First-principles data

Task: estimate the r2SCAN with spin–orbit coupling result for NbOF3 (Aem2).
Answer: valence spin splitting 0.00 meV, conduction spin splitting 0.00 meV and conduction spin splitting coefficient α 0.11 eV Å

Q: What does r2SCAN with spin–orbit coupling give for Ca6Sb3P (P21/c)?
A: The valence spin splitting is 0.00 meV, the valence spin splitting coefficient α is 0.00 eV Å, the conduction spin splitting is 0.00 meV and the conduction spin splitting coefficient α is 0.00 eV Å.

Q: What does r2SCAN with spin–orbit coupling give for C10H9CuN2O8 (P-1)?
A: The valence spin splitting is 0.00 meV, the valence spin splitting coefficient α is 0.00 eV Å, the conduction spin splitting is 0.00 meV and the conduction spin splitting coefficient α is 0.00 eV Å.

Q: What does r2SCAN with spin–orbit coupling give for SrO2 (C2/c)?
A: The valence spin splitting is 0.00 meV, the valence spin splitting coefficient α is 0.00 eV Å, the conduction spin splitting is 0.00 meV and the conduction spin splitting coefficient α is 0.00 eV Å.

Q: What does r2SCAN with spin–orbit coupling give for CsRb2ScCl6 (#14)?
A: The valence spin splitting is 0.00 meV, the valence spin splitting coefficient α is 0.00 eV Å, the conduction spin splitting is 0.00 meV and the conduction spin splitting coefficient α is 0.00 eV Å.

Task: estimate the r2SCAN with spin–orbit coupling result for BiSeAt (#156).
Answer: valence spin splitting 0.00 meV, conduction spin splitting 450 meV and conduction spin splitting coefficient α 4.3 eV Å

Q: What does r2SCAN with spin–orbit coupling give for K3BiP2S8 (P212121)?
A: The valence spin splitting is 0.00 meV, the conduction spin splitting is 60 meV and the conduction spin splitting coefficient α is 0.21 eV Å.

Q: What does r2SCAN with spin–orbit coupling give for C10H9I3N2 (#2)?
A: The valence spin splitting is 0.00 meV, the valence spin splitting coefficient α is 0.00 eV Å, the conduction spin splitting is 0.00 meV and the conduction spin splitting coefficient α is 0.00 eV Å.

Q: What does r2SCAN with spin–orbit coupling give for Ba3CaNb2O9 (#164)?
A: The valence spin splitting is 0.00 meV, the valence spin splitting coefficient α is 0.00 eV Å, the conduction spin splitting is 0.00 meV and the conduction spin splitting coefficient α is 0.00 eV Å.

Task: estimate the r2SCAN with spin–orbit coupling result for C11H11ClO3 (P21).
Answer: valence spin splitting 0.00 meV and conduction spin splitting 0.00 meV

Task: estimate the r2SCAN with spin–orbit coupling result for LaPS4 (#11).
Answer: valence spin splitting 0.00 meV, valence spin splitting coefficient α 0.00 eV Å, conduction spin splitting 0.00 meV and conduction spin splitting coefficient α 0.00 eV Å

Task: estimate the r2SCAN with spin–orbit coupling result for Sr4Hf3SnO12 (P-1).
Answer: valence spin splitting 0.00 meV, valence spin splitting coefficient α 0.00 eV Å, conduction spin splitting 0.00 meV and conduction spin splitting coefficient α 0.00 eV Å

Q: What does r2SCAN with spin–orbit coupling give for Ca(O2)Br (#12)?
A: The valence spin splitting is 0.00 meV, the valence spin splitting coefficient α is 0.00 eV Å, the conduction spin splitting is 0.00 meV and the conduction spin splitting coefficient α is 0.00 eV Å.

Task: estimate the r2SCAN with spin–orbit coupling result for KIF6 (#148).
Answer: valence spin splitting 0.00 meV, valence spin splitting coefficient α 0.00 eV Å, conduction spin splitting 0.00 meV and conduction spin splitting coefficient α 0.00 eV Å

Task: estimate the r2SCAN with spin–orbit coupling result for Ca2AlNbO6 (#12).
Answer: valence spin splitting 0.00 meV, valence spin splitting coefficient α 0.00 eV Å, conduction spin splitting 0.00 meV and conduction spin splitting coefficient α 0.00 eV Å

Q: What does r2SCAN with spin–orbit coupling give for RbK(NO3)2 (#15)?
A: The valence spin splitting is 0.00 meV, the valence spin splitting coefficient α is 0.00 eV Å, the conduction spin splitting is 0.00 meV and the conduction spin splitting coefficient α is 0.00 eV Å.